4H-SiC (P63mc), Ge on Si's site, 4H polytype, hexagonal (h) Si site, neutral, 1e20 defects/cm³ by PBEsol (partly with r2SCAN force constants) + T-matrix and Boltzmann transport (remark: the same calculation in r2SCAN missed its lab check) => mean phonon-defect scattering rate τ⁻¹ at 2 THz from the mass perturbation VM alone 0.24 ns⁻¹, mean phonon-defect scattering rate τ⁻¹ at 3 THz from the mass perturbation VM alone 1.5 ns⁻¹, mean phonon-defect scattering rate τ⁻¹ at 4 THz from the mass perturbation VM alone 7.2 ns⁻¹, mean phonon-defect scattering rate τ⁻¹ at 6 THz from the mass perturbation VM alone 140 ns⁻¹, mean phonon-defect scattering rate τ⁻¹ at 8 THz from the mass perturbation VM alone 91 ns⁻¹, mean phonon-defect scattering rate τ⁻¹ at 12 THz from the mass perturbation VM alone 51 ns⁻¹